DFT results

Q: What does PET-OMAD-S+D3(BJ) (machine-learned potential) give for MgZnW2O8 (space group P2, #3) (+2.4% uniaxial strain parallel to [001])?
A: The energy relative to the unstrained cell is 3.918 meV/atom and the uniaxial stress, positive in tension is 4.895 GPa.

Task: estimate the PET-OMAD-S (machine-learned potential) result for In2Ga2SeTe3 (space group Fmm2, #42) (-1.2% biaxial strain parallel to (001)).
Answer: energy relative to the unstrained cell 1.668 meV/atom and mean in-plane stress, positive in tension -0.826 GPa

Task: estimate the r2SCAN+rVV10 result for Y3BiO4Se2 (space group Amm2, #38) (+0.5% biaxial strain parallel to (010)).
Answer: energy relative to the unstrained cell 0.351 meV/atom and mean in-plane stress, positive in tension 0.901 GPa

Task: estimate the MACE-MPA-0 (machine-learned potential) result for Co2Pd (space group P-3m1) (-2% biaxial strain in the (0001) plane).
Answer: energy relative to the unstrained cell 13.83 meV/atom and mean in-plane stress, positive in tension -9.284 GPa

Q: What does GFN1-xTB (tight binding) give for GeSi3 (space group Pm, #6) (-4.5% biaxial strain parallel to (001))?
A: The energy relative to the unstrained cell is 53.27 meV/atom and the mean in-plane stress, positive in tension is -8.786 GPa.

Q: What does MACE-MPA-0 (machine-learned potential) give for Na2TaBiO6 (space group P4/mmm, #123) (+2% uniaxial strain parallel to [100])?
A: The energy relative to the unstrained cell is 4.705 meV/atom and the uniaxial stress, positive in tension is 5.332 GPa.

Q: What does MACE-MPA-0 (machine-learned potential) give for SrAl2HfO6 (space group Imm2) (+1.6% biaxial strain in the (001) plane)?
A: The energy relative to the unstrained cell is 5.027 meV/atom and the mean in-plane stress, positive in tension is 4.610 GPa.

Q: What does LDA give for Mg2ZnO3 (space group P-3m1, #164) (+2% uniaxial strain parallel to [0001])?
A: The energy relative to the unstrained cell is 3.571 meV/atom and the uniaxial stress, positive in tension is 6.269 GPa.

Q: What does MACE-MPA-0 (machine-learned potential) give for Co2PdPtCu4 (space group P4mm, #99) (ε_biax = +1.5% in the (001) plane, all other strains zero)?
A: The energy relative to the unstrained cell is 5.777 meV/atom and the mean in-plane stress, positive in tension is 4.653 GPa.

Task: estimate the MACE-MPA-0 (machine-learned potential) result for Cd2Hg2Se3Te (space group Pm, #6) (strained +2.25% in shear between [100] and [001]).
Answer: energy relative to the unstrained cell 0.590 meV/atom and shear stress 0.261 GPa

Task: estimate the PET-OMat-S (machine-learned potential) result for Fe2CoNi (space group P4/mmm, #123) (+0.5% uniaxial strain parallel to [001]).
Answer: energy relative to the unstrained cell 0.102 meV/atom and uniaxial stress, positive in tension 0.559 GPa

Task: estimate the Stillinger-Weber (force field) result for CdZn2Se3 (space group P3m1, #156) (+1% uniaxial strain parallel to [11-20]).
Answer: energy relative to the unstrained cell 0.687 meV/atom and uniaxial stress, positive in tension 0.907 GPa

Task: estimate the vdW-DF-cx result for InGa3Te2Se2 (space group P3m1, #156) (-1.6% biaxial strain parallel to (0001)).
Answer: energy relative to the unstrained cell 4.357 meV/atom and mean in-plane stress, positive in tension -1.453 GPa

Task: estimate the PBEsol result for Sc5Al2N7 (space group C2/m, #12) (-1.5% biaxial strain parallel to (001)).
Answer: energy relative to the unstrained cell 7.969 meV/atom and mean in-plane stress, positive in tension -7.893 GPa

Q: What does PET-MAD-S 1.6 (machine-learned potential) give for IrRh2 (space group P-3m1) (-2.4% biaxial strain in the (0001) plane, other dimensions held)?
A: The energy relative to the unstrained cell is 35.62 meV/atom and the mean in-plane stress, positive in tension is -18.32 GPa.

Q: What does PBE give for Ba4Hf2ZrTiO12 (space group I4mm, #107) (-1% uniaxial strain parallel to [100])?
A: The energy relative to the unstrained cell is 1.229 meV/atom and the uniaxial stress, positive in tension is -2.607 GPa.

Q: What does MACE-MPA-0 (machine-learned potential) give for Ru2IrNi2Al5 (space group P4mm) (+1.5% biaxial strain in the (001) plane)?
A: The energy relative to the unstrained cell is 6.186 meV/atom and the mean in-plane stress, positive in tension is 4.989 GPa.

Q: What does PET-OMat-S (machine-learned potential) give for CoAg2Cu (space group P-6m2) (+1% biaxial strain in the (0001) plane, other dimensions held)?
A: The energy relative to the unstrained cell is 2.364 meV/atom and the mean in-plane stress, positive in tension is 2.452 GPa.

Task: estimate the SevenNet-0 (machine-learned potential) result for InGaAl2N4 (space group Cm, #8) (-1% biaxial strain parallel to (001)).
Answer: energy relative to the unstrained cell 2.342 meV/atom and mean in-plane stress, positive in tension -3.093 GPa

Q: What does PBE give for AuTe2I (space group Pmma, #51) (+0.5% uniaxial strain parallel to [001])?
A: The energy relative to the unstrained cell is 0.080 meV/atom and the uniaxial stress, positive in tension is 0.161 GPa.

Task: estimate the r2SCAN+rVV10 result for SnPbO2 (space group P4mm, #99) (-4.5% biaxial strain parallel to (001)).
Answer: energy relative to the unstrained cell 42.72 meV/atom and mean in-plane stress, positive in tension -8.518 GPa

Task: estimate the LDA result for LiBeP (space group P4/nmm, #129) (+1% biaxial strain parallel to (001)).
Answer: energy relative to the unstrained cell 1.439 meV/atom and mean in-plane stress, positive in tension 1.826 GPa

Q: What does PET-OMat-S (machine-learned potential) give for a sheet of Cr2IBr5 (-1% biaxial strain in its plane)?
A: The energy relative to the unstrained cell is 1.122 meV/atom and the mean in-plane stress, positive in tension is -0.396 N/m.

Q: What does SevenNet-0+D3(BJ) (machine-learned potential) give for Sn3SSe5 (space group P3m1, #156) (+1% biaxial strain parallel to (0001))?
A: The energy relative to the unstrained cell is 1.431 meV/atom and the mean in-plane stress, positive in tension is 0.943 GPa.